Computed values

With DFT-PBEsol, we obtain for Tm3PbSi [Pm-3m] a formation energy from the elements of -0.30 eV/atom. With DFT-PBEsol, we obtain for NaRuO3 [R-3c] (remark: not the ground state; doubtful) a formation energy from the elements of -1.27 eV/atom. Calculations on Sr3MnN3 [No. 176] (under biaxial strain of +1% in the (0001) plane) with DFT-HSE06 yield a highest spin magnetic moment among all atomic sites of 1.834 Bohr magnetons. With DFT-r2SCAN, we obtain for Mg2Sn3O8 [No. 12] a Debye temperature ΘD from the average sound velocity of 457.4 K. With r2SCAN+D3(BJ), we obtain for Ga4TeSe3 [Cm] (+0.8% uniaxial strain along [010]) a theoretical minimum vertical band gap of 1.088 eV. Calculations on Fe5Ga2Pb [I4/mmm] with DFT-PBEsol yield a formation energy from the elements of 0.15 eV/atom. With B3LYP, we obtain for K2Ti2O5 [No. 12] a theoretical energy gap of 5.23 eV. With DFT-r2SCAN, we obtain for LaGd3Cd12 [P-6m2] a magnetic moment per atom of 1.40 μB/atom.